Formula, Case, Method, Remark, ¹¹⁵In isotropic hyperfine coupling constant [MHz], Weakest principal hyperfine coupling to the indium-115 nucleus [MHz], ¹¹⁵In hyperfine interaction along the principal axis of second-strongest coupling [MHz], Principal value of A(¹¹⁵In) with the largest magnitude [MHz]
amorphous In-Ga-Zn oxide (In:Ga:Zn = 1:4:1), "In atom (neighbours O at 2.08, 2.11, 2.14, 2.15 and 2.23 Å; nearest metal Ga at 3.08 Å; 2.6 Å from the defect) at an O vacancy (charge +1; the missing O was bonded to 3 In and 1 Ga; nearest metals Ga at 1.9 Å, In at 2.3 Å, In at 2.6 Å, In at 2.6 Å and Ga at 3.2 Å)", r2SCAN, not checked against measurements; a learned potential made the glass; this method's Ga and In couplings were 30 to 70% too small in two measured radicals; the isotropic part lacks core polarization; this form is never the stable one in HSE06, 205, 203, 205, 208
a-InGaZnO4 (cooling rate 3 K/ps), "In atom (neighbours O at 2.11, 2.14, 2.14, 2.20 and 2.22 Å; nearest metal Zn at 2.99 Å; 5.42 Å from the defect) at an O vacancy (charge +1; the missing O was bonded to 1 In, 1 Ga and 2 Zn; nearest metals Zn at 1.9 Å, Ga at 2.0 Å, In at 2.5 Å, Zn at 2.9 Å and Ga at 3.7 Å)", HSE06 on r2SCAN geometries, not checked against measurements; a learned potential made the glass; this method's Ga and In couplings were 30 to 70% too small in two measured radicals; the isotropic part lacks core polarization; this form is never the stable one in HSE06, 90.0, 88.0, 88.0, 94.0
amorphous InGaZnO_x (In/Ga/Zn molar ratio 2/1/1), "In atom (neighbours O at 2.10, 2.24, 2.26, 2.27, 2.31 and 2.35 Å; nearest metal Ga at 3.10 Å; 4.53 Å from the defect) at an O vacancy (charge +1; the missing O was bonded to 2 In and 1 Ga; nearest metals In at 2.0 Å, In at 2.1 Å, Ga at 2.8 Å, Zn at 3.7 Å and Ga at 3.8 Å)", HSE06 on r2SCAN geometries, not checked against measurements; a learned potential made the glass; this method's Ga and In couplings were 30 to 70% too small in two measured radicals; the isotropic part lacks core polarization; this form is never the stable one in HSE06, 31.0, 30.5, 30.7, 31.8
amorphous InGaZnO_x (In/Ga/Zn molar ratio 1/3/2), "In atom (neighbours O at 2.08, 2.08, 2.14, 2.31 and 2.31 Å; nearest metal Zn at 3.17 Å; 4.2 Å from the defect) at an O vacancy (charge +1; the missing O was bonded to 2 In and 2 Zn; nearest metals In at 1.9 Å, In at 2.3 Å, Zn at 2.3 Å, Zn at 2.4 Å and Zn at 3.4 Å)", r2SCAN, not checked against measurements; a learned potential made the glass; this method's Ga and In couplings were 30 to 70% too small in two measured radicals; the isotropic part lacks core polarization; this form is never the stable one in HSE06, 436, 431, 431, 445
amorphous indium gallium oxide with an atomic In:Ga ratio of 1:1, "In atom (neighbours O at 2.14, 2.15, 2.16, 2.18, 2.18 and 2.24 Å; nearest metal Ga at 3.04 Å; 4.72 Å from the defect) at an O vacancy (charge +1; the missing O was bonded to 2 In and 1 Ga; nearest metals Ga at 1.7 Å, In at 1.9 Å, In at 2.7 Å, Ga at 3.1 Å and Ga at 3.2 Å)", LAK on r2SCAN geometries, not checked against measurements; a learned potential made the glass; the isotropic part lacks core polarization; this form is never the stable one in HSE06, 60.7, 57.5, 57.6, 67.1
amorphous indium gallium oxide with an atomic In:Ga ratio of 1:2, "In atom (neighbours O at 2.11, 2.14 and 2.37 Å; nearest metal In at 3.15 Å; 2.69 Å from the defect) with the most spin in its sphere at an O vacancy holding one H (charge 0; as H on metal; the missing O was bonded to 2 In and 1 Ga; nearest metals Ga at 1.6 Å, In at 2.2 Å, In at 2.7 Å, Ga at 3.1 Å and Ga at 3.4 Å)", r2SCAN, not checked against measurements; a learned potential made the glass; this method's Ga and In couplings were 30 to 70% too small in two measured radicals; the isotropic part lacks core polarization; this form is never the stable one in HSE06, 8751, 8704, 8706, 8841
amorphous InGaZnO_x (In/Ga/Zn molar ratio 3/1/2), "In atom (neighbours O at 2.05, 2.08, 2.14, 2.17 and 2.19 Å; nearest metal In at 3.36 Å; 5.17 Å from the defect) at an O vacancy (charge +1; the missing O was bonded to 1 In, 1 Ga and 2 Zn; nearest metals Ga at 1.8 Å, In at 2.0 Å, Zn at 2.6 Å, Zn at 2.8 Å and Zn at 2.9 Å)", r2SCAN, not checked against measurements; a learned potential made the glass; the structure isn't a minimum in HSE06; this method's Ga and In couplings were 30 to 70% too small in two measured radicals; the isotropic part lacks core polarization; this form is never the stable one in HSE06, 61.4, 58.5, 59.1, 66.5
amorphous InGaZnO_x (In/Ga/Zn molar ratio 4/2/3), "In atom (neighbours O at 2.07, 2.09, 2.11 and 2.18 Å; nearest metal Zn at 3.25 Å; 2.33 Å from the defect) at an O vacancy (charge +1; the missing O was bonded to 1 In, 1 Ga and 1 Zn; nearest metals Ga at 1.7 Å, In at 2.3 Å, Zn at 2.4 Å, In at 2.9 Å and Zn at 3.2 Å)", LAK on r2SCAN geometries, not checked against measurements; a learned potential made the glass; it may ionize in a larger cell; the isotropic part lacks core polarization; this form is never the stable one in HSE06, 215, 200, 201, 242